Calculated properties

the reaction Ni(CH2CHCH2)2* → Ni(CH2CHCH2)(CH2CHCH)* + H* on Ni-terminated δ-Ni2Si(100) (axes b < a < c) precovered with 2.9 N(CH3)2 per nm², 1.05 nm² cell by harmonic transition-state theory on rev-vdW-DF2 (remark: this method missed its lab check on clean surfaces' barriers; the layer rearranges into a higher form than its reference, and a lower one may exist; an adsorbed state may be short-lived; may be too fast, as any rise to the separated fragments isn't counted) -> log10 of the forward rate constant in s⁻¹ (200 °C) 5.9, log10 of the forward rate constant in s⁻¹ (300 °C) 7.1, log10 of the forward rate constant in s⁻¹ (400 °C) 7.9
c-silicon, defect pair of Zn at a substitutional site and Te at a substitutional site, charge +1, spin 1/2, about Cs symmetry, nucleus: Si with 4 Si at 2.35 to 2.36 Å, 3.78 Å from the atom with the most spin, mean of 2 alike by r2SCAN on HSE06 geometries (remark: probably depends on the cell's size) -> net spin on the atom (in its Voronoi cell) 0.013 electrons
clean InP(110), reaction H2Se(g) → SeH* + H* (dissociative adsorption; SeH goes to the In atom and H to the P atom) at two bonded surface atoms (bare In and bare P), 1.47 nm² cell by r2SCAN+rVV10 -> Bader charge of the reacting P atom at the transition state -0.81 e, Bader charge of the reacting In atom at the transition state 0.96 e, Bader charge of the reacting Se atom at the transition state -0.18 e, Bader charge of the reacting H atom at the transition state 0.07 e
gaseous Pd(O2CH)2, name: bis(formato)palladium by G0W0@ωB97X-D3(BJ)//ωB97X-D3(BJ) (remark: not checked against measurements) -> binding energy of occupied level 1 (counted from the highest, with levels of like energy grouped) 10.3 eV, binding energy of occupied level 2 (counted from the highest, with levels of like energy grouped) 10.5 eV, binding energy of occupied level 3 (counted from the highest, with levels of like energy grouped) 10.9 eV, binding energy of occupied level 4 (counted from the highest, with levels of like energy grouped) 11.6 eV, binding energy of occupied level 5 (counted from the highest, with levels of like energy grouped) 11.7 eV, binding energy of occupied level 6 (counted from the highest, with levels of like energy grouped) 12.1 eV
antipolar orthorhombic Pbca ZrO2 with a terbium cation fraction of 12.5% and a compensating oxygen-vacancy concentration of 3.12% of O sites, stress-free, one quasi-random Zr28Tb4O62 cell by r2SCAN+rVV10 (remark: not checked against measurements) -> shortest edge of the pseudocubic cell 5.088 Å, middle edge of the pseudocubic cell 5.150 Å, longest edge of the pseudocubic cell 5.280 Å
AlHCl* → AlCl* + H* over the clean Al-terminated D023-ZrAl3(110) surface by optB88-vdW//rev-vdW-DF2 (remark: the same calculation in rev-vdW-DF2 missed its lab check) -> activation barrier from the adsorbed reactant 0.28 eV
amorphous In-Ga-Zn oxide (In:Ga:Zn = 3:2:1), O atom (neighbours In at 2.04 Å (which has 5 O), In at 2.07 Å (4 O), In at 2.25 Å (4 O); 3.54 Å from the defect) at an O vacancy (charge 0; the missing O was bonded to 2 In and 1 Ga; nearest metals In at 1.8 Å, In at 2.3 Å, Ga at 2.6 Å, Ga at 3.0 Å and Ga at 3.3 Å), 1 eV broadening, energy scale calibrated to ZnO's measured peak by r2SCAN with half a core hole (remark: not checked against measurements; a learned potential made the glass; it may ionize in a larger cell) -> peak cross-section of the O K-edge absorption (1st of 4 peaks) 0.82 Mb, peak cross-section of the O K-edge absorption (2nd of 4 peaks) 0.93 Mb, peak cross-section of the O K-edge absorption (3rd of 4 peaks) 0.44 Mb, peak cross-section of the O K-edge absorption (4th of 4 peaks) 0.47 Mb
product-side complex on the gas-phase ligand-exchange pathway from MoO(CH3)3Cl + Al(CH3)3 to MoO(CH3)4 + Al(CH3)2Cl, singlet by PBE0-D3(BJ)//ωB97X-D3(BJ) (ωB97X-V for some structures) (remark: not checked against measurements) -> enthalpy at 298 K relative to the separated reactants -113.9 kJ/mol
zinc-blende-type ZnO alloyed with Li and Al at cation fractions of 16.7% and 16.7%, respectively, stress-free, one quasi-random Zn32Li8Al8O48 cell by r2SCAN+rVV10 -> mean Bader charge of Zn 1.27 e, mean Bader charge of Al 2.56 e, mean Bader charge of Li 0.89 e, mean Bader charge of O -1.42 e
free-standing porous graphene (ten atoms of two edge-sharing hexagons removed, all 8 rim atoms singly H-terminated) with one H2 molecule on it by RPBE-D3(0) on r2SCAN+rVV10 geometries (remark: r2SCAN+rVV10 missed its lab check on the few such cases measured) -> adsorption energy (in its physisorption well, negative if bound) -0.086 eV
monoclinic (P21/c) Hf0.5Zr0.5O2 with Sc on 3.12% of cation sites and F on 1.56% of anion sites, stress-free, one quasi-random Zr16Hf15ScO63F cell by r2SCAN (remark: not checked against measurements) -> energy relative to the polar Pca21 phase -54.5 meV per formula unit
acac dissociation from adsorbed AlH2(acac) on Al-terminated NiAl(100), acac: acetylacetonate by optB88-vdW//rev-vdW-DF2 (remark: this method puts whole depositions too far uphill; a bond is so stretched that an adsorbate may be little more than its pieces) -> reaction energy (each species adsorbed separately) 0.15 eV